- Li2CaCO4 (I-42m): HSE06 calculated energy gap 7.4 eV
- cubic Fe$_2$WGe (Fm-3m, No. 225): PBE calculated energy gap 0.0 eV
- orthorhombic RbPbSb (Pnma, No. 62): HSE06 calculated energy gap 0.5 eV
- tetragonal Cs$_2$ZnNiO$_4$ (I-4, No. 82): r²SCAN+U calculated energy gap 0.2 eV
- monoclinic yttrium(III) telluride (Y$_2$Te$_3$) (C2/m, No. 12): HSE06 calculated energy gap 1.3 eV
- tetragonal AgAlSi$_2$P$_4$ (I-42m, No. 121): HSEsol calculated energy gap 1.3 eV
- TlLuMgS3 (P21/m): r²SCAN+rVV10 calculated energy gap 1.7 eV
- orthorhombic Cs$_2$AuBi (Cmme, No. 67): HSE06 calculated energy gap 1.4 eV